Calculated properties

At the r2SCAN level, RbTlPdF3Br in Pm, #6 (+2% biaxial strain in the (001) plane) shows a lattice constant a of 6.528 Å, a lattice constant b of 3.931 Å, a lattice constant c of 6.436 Å, a density of 5.515 g/cm³, a mean distance to the nearest neighbour of 2.290 Å and a shortest distance from Rb to its first shell of neighbours of 2.819 Å.